compound; system; method; remark; result
O_i near the a-HfO2/a-InGa3Zn2O8 interface; interface 1, 0.3 Å into a-InGa3Zn2O8, charge +1: bonded to 1 O + 2 Zn, charge -2: bonded to 2 Hf + 2 Zn; HISS; "one site in one model; shallow levels aren't counted; includes a wider rearrangement of the stack"; "stable charge with the Fermi level at the VBM of amorphous InGa3Zn2O8 1 e; stable charge with the Fermi level at the CBM of amorphous InGa3Zn2O8 -2 e"
the reaction SiCl4* → SiCl3* + Cl* on Si-terminated NiSi2(111) precovered with 13.0 Si per nm²; 1.15 nm² cell; r²SCAN+rVV10//rev-vdW-DF2; "the same calculation in rev-vdW-DF2 missed its lab check on clean surfaces' barriers; the saddle is mainly another motion than the bond's breaking"; "activation barrier from the adsorbed reactant 0.57 eV; energy of the transition state relative to the gas-phase reactant 0.10 eV; energy of the transition state less that on the clean surface, both relative to the gas -0.27 eV"
monoclinic HfO2; vacancy–Sc defect pair (V_O–Sc_Hf), S = 1/2 center of charge +2 and roughly C1 symmetry, on the O site coordinated by 3 Hf at 2.08 Å on average; HSE06; -; "net spin on all the Hf atoms -0.02 electrons; net spin on all the O atoms 1.03 electrons; net spin on all the Sc atoms -0.01 electrons"
the gas-phase abstraction Rh(EtCp)(CO)2 + H → Rh(cyclo[C(CHCH3)CHCHCHCH])(CO)2 + H2; -; ωB97X-D3(BJ); -; "activation entropy at 298 K and 1 bar (from separated reactants, doublet path) -97.9 J/(mol K); zero-point contribution to the activation enthalpy (from separated reactants, doublet path) -6.9 kJ/mol"
pre-reactive complex for the protonolysis reaction Ga(C2H5)3 + CH3CH2OH → Ga(CH3CH2O)(C2H5)2 + C2H6 in the gas phase; singlet state; ωB97X-D3(BJ); -; "entropy at 298 K and 1 bar relative to the separated reactants -163.2 J/(mol K); total Hirshfeld charge on the first reactant's atoms -0.23 e"
atomic O adsorbate/Ir(100) system; -; RPBE//rev-vdW-DF2; the same calculation in rev-vdW-DF2 missed its lab check; formation energy (against H2O(g) and H2(g)) 0.67 eV
hydroxyl-terminated hexagonal La2O3(0001) with a surface OH density of 10.0 nm⁻²; "band of the O-H stretch of weakly hydrogen-bonded OH bonded to two La (mixed with the O-H stretch of OH bonded to three La; one mode per cell), simulation cell of 1.2 nm²"; PBEsol; one of several forms of this termination; mean length of the stretching bonds 0.973 Å
O vacancy decorated with 2 H atoms in the interfacial region of HfO2 on Ge(001); 0.4 Å from the upper (001) face of Ge, interface 1, into amorphous HfO2; HSE06; "one site in one model; one charge is only metastable; includes a wider rearrangement of the stack; its rebonding leaves an atom further out short of a bond; this method missed its lab check"; "transition level above valence band of Ge (0/-1) 2.07 eV; transition level above valence band of Ge (0/-2) 1.33 eV"
parallel-plate capacitor of wurtzite-type Al0.67Sc0.33N(0001) with both Mo(110) plates grounded; 8 cation planes thick, ordered alloy with zigzag chains of the rarer cation, bcc Mo strained to fit the film, single domain, with Mg in place of all the outermost cations at its top interface, at the bottom electrode; r²SCAN+rVV10; "this method missed its lab check; an interface reacted; includes any change in the interface's bonding"; "change in the electron barrier on polarization switching (pointing away from the electrode minus toward it) -0.51 eV; effective screening length -0.022 Å"
θ-Al2O3; Hf–Hf defect pair (Hf_Al–Hf_Al), charge +1, spin 1/2, on the Al site with 6 O at a mean 1.93 Å and the Al site with 6 O at a mean 1.93 Å, about Cs symmetry, nucleus: Al with 4 O at 1.74 to 1.78 Å, 3.28 Å from the atom with the most spin, mean of 2 alike; r²SCAN on HSE06 geometries; the sign means little, as η is near 1; quadrupole coupling eQVzz/h of ²⁷Al 7.99 MHz
amorphous SiO2 surface carrying 4.1 × 10¹⁴ OH/cm²; band of the antisymmetric Si-O stretch of O bonded to two Si (one mode per cell) at the reacting site after the step O-H* + SiH3(NiPr2) → O-SiH3* + HNiPr2, simulation cell of 1.5 nm²; rev-vdW-DF2; "such values missed their lab check in r2SCAN+rVV10; one small patch, and a learned potential made the glass; the product may have lower forms"; harmonic wavenumber 1081 cm-1
ZnF2 (101); reaction Zn* + 2 F* + Hacac(g) → Zn vacancy + ZnF(acac)(g) + HF(g) at a top Zn atom (originally bonded to 5 F), cell area 1.32 nm²; ωB97M-V//r²SCAN+rVV10; r2SCAN+rVV10 missed its lab check on which materials etch; overall reaction energy per atom removed 3.02 eV
reaction ZrF4(g) + 4 SiH3N(CH3)2(g) → ZrSi2(s) + 4 CH3NCH2(g) + 2 SiF2(g) + 8 H2(g), per ZrF4 consumed; -; rev-vdW-DF2; this method missed its lab check, putting depositions too far uphill; "electronic reaction energy 7.70 eV; reaction free energy with each gas at 1 bar (200 °C) 1.32 eV; reaction free energy with each gas at 1 bar (300 °C) 0.20 eV; reaction free energy with each gas at 1 bar (400 °C) -0.93 eV"
free-standing (101)-oriented anatase TiO2 film (I41/amd, 6 cation layers thick); 1 Al (on Ti) + 1 H (interstitial) per 39 Å² 2×1 cell, clean faces, dopants in the first cation layer; PBEsol on r²SCAN+rVV10 geometries; the same calculation in r2SCAN+rVV10 missed its lab check; segregation energy from the film's middle (negative if favorable) -0.320 eV per Al
otherwise clean AlN(10-10); "reaction SiH4(g) + NH2* → NH(SiH3)* + H2(g) (exchange with a surface group; the two bonds swap partners) at a surface Al atom, a neighbouring N bears H, 1.23 nm² cell"; rev-vdW-DF2//r²SCAN+rVV10; not checked against measurements; adsorption energy before reaction (negative if bound) -0.55 eV
aqueous [VO(C2HO4)(C2H2O4)(OH)(H2O)2]⁺ ion; "distorted octahedral, singlet, ligand bound by 2 carboxyl O, protonated at carboxyl O ×3; ligand, in any protonation state: oxalate"; ωB97M-V/SMD//B3LYP-D4 with no outer waters; -; "lowest Wiberg bond order from V to the ligand's carboxyl O 0.11; highest Wiberg bond order from V to the ligand's carboxyl O 0.63; Wiberg bond order from V to oxo 2.24; Wiberg bond order from V to hydroxide 1.13; lowest Wiberg bond order from V to water 0.33; highest Wiberg bond order from V to water 0.34"